First-principles data

* a-Si3N4 with 4.3 NH2/nm² and 4.3 NH/nm², reaction NH2* + PhSH → SPh* + NH3 (PhSH = benzenethiol), in-plane cell area 1.16 nm², pressure of the gas 10 Pa: transition-state theory on r2SCAN+rVV10 (remark: this method missed its lab check on sticking probabilities; a lower path may exist; its edge-sharing tetrahedra may be unusually reactive; one patch of a glass that a learned potential made; the slab has a lower form) log10 of net reaction events per site per second at 150 °C, disregarding competing reactions -4.9, log10 of net reaction events per site per second at 250 °C, disregarding competing reactions -4.2, log10 of net reaction events per site per second at 350 °C, disregarding competing reactions -3.7, log10 of net reaction events per site per second at 450 °C, disregarding competing reactions -3.3
* methylated amorphous SiO2 (a model of SiOCH), with 2.8 Si-CH3 and 1.4 OH per nm², reaction C4H12NSi* + H2O → C4H13NOSi + H* at a full inhibitor layer of bis(dimethylamino)dimethylsilane (bound by SiMe2(NMe2)2 + H* → SiC4H12N* + C2H7N; 0.7 per nm²), 1.45 nm² cell, gas at 10 Pa: transition-state theory on rev-vdW-DF2//r2SCAN+rVV10 (remark: r2SCAN+rVV10 missed its lab check on layers' densities and losses; one patch of a glass that a learned potential made; the slab may have a lower form) log10 of net reaction events per site per second at 150 °C, disregarding competing reactions -15.4, log10 of net reaction events per site per second at 250 °C, disregarding competing reactions -12.5, log10 of net reaction events per site per second at 350 °C, disregarding competing reactions -10.6, log10 of net reaction events per site per second at 450 °C, disregarding competing reactions -9.1
* Ru (0001), bare, reaction Ru(EtCp)2 → C14H17Ru* + H* (by C-H scission; Ru(EtCp)2 = bis(ethylcyclopentadienyl)ruthenium) at a full inhibitor layer of pyridine (bound by pyridine → pyridine*; 2.5 per nm²), in-plane cell area 1.57 nm², pressure of the gas 10 Pa: transition-state theory on rev-vdW-DF2//r2SCAN+rVV10 (remark: not checked against measurements; assumes that the H is carried off; other bonds change too; the inhibitors move aside, over an unknown barrier; with estimated vibrations) log10 of net reaction events per site per second at 150 °C, disregarding competing reactions -4.1, log10 of net reaction events per site per second at 250 °C, disregarding competing reactions -3.6, log10 of net reaction events per site per second at 350 °C, disregarding competing reactions -3.3
* amorphous HfO2 surface with an OH density of 6.7 nm⁻², reaction MeSH → SMe* + H* (by S-H scission; MeSH = methanethiol), in-plane cell area 1.19 nm², pressure of the gas 10 Pa: transition-state theory on rev-vdW-DF2//r2SCAN+rVV10 (remark: this method missed its lab check on sticking probabilities; one patch of a glass that a learned potential made; other bonds change too; the product can fall back, so it assumes a further step that takes 1 s; with estimated vibrations) log10 of net reaction events per site per second at 150 °C, disregarding competing reactions -6.3, log10 of net reaction events per site per second at 250 °C, disregarding competing reactions -7.4, log10 of net reaction events per site per second at 350 °C, disregarding competing reactions -8.2, log10 of net reaction events per site per second at 450 °C, disregarding competing reactions -8.7
* amorphous Al2O3 surface with an OH density of 7.2 nm⁻², reaction BuNH2* → BuNH2 at a full inhibitor layer of butylamine (bound by BuNH2 + OH* → C4H10N* + H2O; 3.6 per nm²), 1.11 nm² supercell: transition-state theory on HSE06-D3(BJ)//r2SCAN+rVV10 (remark: r2SCAN+rVV10 missed its lab check on layers' densities and losses; no saddle was found; one patch of a glass that a learned potential made; other bonds change too; the loss may only thin the layer; the slab has a lower form) log10 of net reaction events per site per second at 150 °C, disregarding competing reactions 4.1, log10 of net reaction events per site per second at 250 °C, disregarding competing reactions 6.4, log10 of net reaction events per site per second at 350 °C, disregarding competing reactions 8.0, log10 of net reaction events per site per second at 450 °C, disregarding competing reactions 9.1